PBEsol run on HfGe₂TiO₈ (C2/m), on the lattice of HfZr2TiO8 (remark: without LO-TO splitting) finished: highest Γ-point phonon frequency = 654 cm^-1
LDA run on GeSiO₄ (Cmmm) (remark: without LO-TO splitting) finished: highest Γ-point phonon frequency = 894 cm^-1
PBE run on KYS2 (R-3m), +1.5% biaxial strain in the (0001) plane (remark: without LO-TO splitting) finished: highest Γ-point phonon frequency = 257 cm^-1
PBE run on Mg2ZnSTe2 (P3m1) (remark: without LO-TO splitting) finished: highest Γ-point phonon frequency = 355 cm^-1